First-principles data

Calculations on interstitial K in alpha-quartz SiO2 in P3221 (net spin 1 μB at charge 0 and 0 μB at charge -1, in a metastable form at charge -1) with DD-r2SCAN (remark: one charge is never the lowest (negative U); such values missed their lab check) yield a ΔE<sub>rel</sub> at q = 0, initial geometry q = -1 of 2.01 eV, a S (q = 0, from the q = -1 geometry) of 57, a 1D effective phonon energy ħΩ, charge 0, 0/-1 CCD of 31 meV, a ΔE<sub>rel</sub> at q = -1, initial geometry q = 0 of 1.66 eV, a S (q = -1, from the q = 0 geometry) of 50 and a 1D effective phonon energy ħΩ, charge -1, 0/-1 CCD of 28 meV.

Calculations on the point defect Sb<sub>N</sub> in β-silicon nitride in P6<sub>3</sub>/m, no. 176 (3-fold Si-coordinated N site, mean distance 1.74 Å, total magnetic moment 0 μB for q = +4 and 1 μB for q = +3) with DD-r2SCAN (remark: it has rearranged away from the named sites; an unsure charge correction; such values missed their lab check) yield a ΔE<sub>rel</sub> at q = +4, initial geometry q = +3 of 0.88 eV, a S (q = +4, from the q = +3 geometry) of 24, a 1D effective phonon energy ħΩ, charge +4, +4/+3 CCD of 31 meV, a ΔE<sub>rel</sub> at q = +3, initial geometry q = +4 of 0.93 eV, a S (q = +3, from the q = +4 geometry) of 24 and a 1D effective phonon energy ħΩ, charge +3, +4/+3 CCD of 32 meV.

With HSE06, we obtain for the point defect F<sub>N</sub> in gallium nitride (total magnetic moment 1 μB for q = +1 and 0 μB for q = 0) (remark: one charge is never the lowest (negative U); such values missed their lab check) a ΔE<sub>rel</sub> at q = +1, initial geometry q = 0 of 1.25 eV, a S (q = +1, from the q = 0 geometry) of 64, a 1D effective phonon energy ħΩ, charge +1, +1/0 CCD of 18 meV, a ΔE<sub>rel</sub> at q = 0, initial geometry q = +1 of 0.93 eV, a S (q = 0, from the q = +1 geometry) of 35 and a 1D effective phonon energy ħΩ, charge 0, +1/0 CCD of 23 meV.

Calculations on B on Si's site next to Zn on Si's site in diamond cubic Si in Fd-3m (net spin 0 μB at charge -1 and 1 μB at charge -2) with HSE06 (remark: the pair isn't bound at some charges; such values missed their lab check) yield a ΔE<sub>rel</sub> at q = -1, initial geometry q = -2 of 0.26 eV, a S (q = -1, from the q = -2 geometry) of 19, a 1D effective phonon energy ħΩ, charge -1, -1/-2 CCD of 14 meV, a ΔE<sub>rel</sub> at q = -2, initial geometry q = -1 of 0.27 eV, a S (q = -2, from the q = -1 geometry) of 16 and a 1D effective phonon energy ħΩ, charge -2, -1/-2 CCD of 17 meV.

Calculations on the point defect Va<sub>Hf</sub> in hafnium oxide in Pca2<sub>1</sub>, no. 29 (total magnetic moment 1 μB for q = -1 and 0 μB for q = -2) with HSE06 (remark: such values missed their lab check) yield a ΔE<sub>rel</sub> at q = -1, initial geometry q = -2 of 1.45 eV, a S (q = -1, from the q = -2 geometry) of 37, a 1D effective phonon energy ħΩ, charge -1, -1/-2 CCD of 35 meV, a ΔE<sub>rel</sub> at q = -2, initial geometry q = -1 of 1.61 eV, a S (q = -2, from the q = -1 geometry) of 39 and a 1D effective phonon energy ħΩ, charge -2, -1/-2 CCD of 37 meV.

Calculations on the point defect Rh<sub>Al</sub> in sapphire (alumina) (total magnetic moment 1 μB for q = +1 and 0 μB for q = 0) with r2SCAN (remark: such values missed their lab check) yield a ΔE<sub>rel</sub> at q = +1, initial geometry q = 0 of 0.86 eV, a S (q = +1, from the q = 0 geometry) of 9.5, a 1D effective phonon energy ħΩ, charge +1, +1/0 CCD of 79 meV, a ΔE<sub>rel</sub> at q = 0, initial geometry q = +1 of 0.90 eV, a S (q = 0, from the q = +1 geometry) of 9.8 and a 1D effective phonon energy ħΩ, charge 0, +1/0 CCD of 82 meV.

With r2SCAN, we obtain for Si<sub>Ga</sub>-Va<sub>O</sub> in IGZO in P2/m, no. 10 (ordered cation arrangement, O site bonded to 1 Ga and 3 In at 2.15 Å on average, net magnetization 0 μB (q = +3), 1 μB (q = +2)) (remark: one charge is never the lowest (negative U); the pair isn't bound at some charges; from an extrapolated curve; such values missed their lab check) a ΔE<sub>rel</sub> at q = +2, initial geometry q = +3 of 0.64 eV and a S (q = +2, from the q = +3 geometry) of 28.

With HSE06, we obtain for the point defect N<sub>O</sub> in β-gallium oxide (3-fold Ga-coordinated O site, mean distance 1.91 Å, total magnetic moment 1 μB for q = +4 and 0 μB for q = +3) (remark: it has rearranged away from the named sites; the same atoms are lower as another defect; one charge is never the lowest (negative U); the spin is unsure; such values missed their lab check) a ΔE<sub>rel</sub> at q = +4, initial geometry q = +3 of 1.74 eV, a S (q = +4, from the q = +3 geometry) of 49, a 1D effective phonon energy ħΩ, charge +4, +4/+3 CCD of 32 meV, a ΔE<sub>rel</sub> at q = +3, initial geometry q = +4 of 1.67 eV, a S (q = +3, from the q = +4 geometry) of 41 and a 1D effective phonon energy ħΩ, charge +3, +4/+3 CCD of 37 meV.

With HSE06, we obtain for the point defect Al<sub>Zr</sub> in m-zirconia (total magnetic moment 2 μB for q = +1 and 1 μB for q = 0) (remark: the same atoms are lower as another defect; from an extrapolated curve; such values missed their lab check) a ΔE<sub>rel</sub> at q = +1, initial geometry q = 0 of 1.02 eV and a S (q = +1, from the q = 0 geometry) of 24.

Calculations on Mn on Si's site in 4H-SiC in P63mc (on the hexagonal site of Si, net spin 2 μB at charge +1 and 3 μB at charge 0) with r2SCAN (remark: such values missed their lab check) yield a ΔE<sub>rel</sub> at q = +1, initial geometry q = 0 of 0.34 eV, a S (q = +1, from the q = 0 geometry) of 4.7, a 1D effective phonon energy ħΩ, charge +1, +1/0 CCD of 64 meV, a ΔE<sub>rel</sub> at q = 0, initial geometry q = +1 of 0.37 eV, a S (q = 0, from the q = +1 geometry) of 4.9 and a 1D effective phonon energy ħΩ, charge 0, +1/0 CCD of 66 meV.